Calculated properties

formula & symmetry & functional & net magnetic moment [μB/atom] \\
\hline
V6GaSn & Pm-3 & r²SCAN & 0.00 \\
MnPd$_{4}$Al$_{5}$ & P4/mmm, tetragonal & r²SCAN & 0.00 \\
BiFePaO$_{5}$ & C2/c, monoclinic & r²SCAN+U & 0.00 \\
Fr$_{3}$CuF$_{6}$ & P$\bar{1}$, triclinic & r²SCAN & 0.00 \\
Eu$_{3}$Rh$_{8}$B$_{6}$ & Fmmm, orthorhombic & r²SCAN & 1.19 \\
Hg-1223 (Ba$_{2}$Ca$_{2}$Cu$_{3}$HgO$_{8}$) & - & r²SCAN+U & 0.00 \\
Ca3Fe4Ge4 & I-43m & r²SCAN & 0.00 \\
Y$_{2}$Zr & I4/mmm, tetragonal & r²SCAN & 0.00 \\
MgTi3Zn6 & P21/m & r²SCAN & 0.00 \\
Ba$_{2}$TaMoO$_{6}$ & Fm$\bar{3}$m, cubic & r²SCAN+U & 0.00 \\
Cs$_{2}$NbBr$_{2}$Cl$_{4}$ & I4/mmm, tetragonal & r²SCAN+rVV10 & 0.11 \\
NpFe$_{2}$Si$_{2}$ & I4/mmm, tetragonal & r²SCAN & 0.00 \\